- Pt4SSe4Te3 (space group Pm): BEEF-vdW D(E) averaged from about 0.4 eV below to about 0.4 eV above E_F 0.313 states/eV per atom
- Mg12Nd (space group C2/m, No. 12): GGA-PBEsol D(E) averaged from about 0.4 eV below to about 0.4 eV above E_F 0.868 states/eV per atom, spin polarization near the Fermi level 49.52 %, largest on-site spin moment 3.273 Bohr magnetons
- Zr3Mo3N4 (space group R32, No. 155), neutral vacant nitrogen site (site 2 of 2), 40 atoms per supercell: HSE06 D(E) averaged from about 0.4 eV below to about 0.4 eV above E_F 0.372 states/eV per atom
- Y3Cu8Ga (space group Cm, No. 8), scandium incorporated on the yttrium sublattice (next to 12 Cu, 1 Ga and 3 Y), 1 out of 9: HSE06 D(E) averaged from about 0.4 eV below to about 0.4 eV above E_F 0.426 states/eV per atom
- LaTe2S, neutral vacant tellurium site in a sheet, 32 atoms per supercell: r2SCAN+SOC D(E) averaged from about 0.4 eV below to about 0.4 eV above E_F 0.163 states/eV per atom
- Au7Ag3 (space group C2/m, No. 12), cadmium incorporated on the silver sublattice (next to 2 Ag and 10 Au), 6.67% Cd substitution: r²SCAN D(E) averaged from about 0.4 eV below to about 0.4 eV above E_F 0.251 states/eV per atom
- La4Ni3Pb4 (space group R3, No. 146), potassium incorporated on the lanthanum sublattice (7-fold site), 1 out of 12: GGA-PBEsol D(E) averaged from about 0.4 eV below to about 0.4 eV above E_F 0.734 states/eV per atom
- Cu3AsS4 (space group P-43m), Ru substituting for As, 1 in 4: HSE06 D(E) averaged from about 0.4 eV below to about 0.4 eV above E_F 0.229 states/eV per atom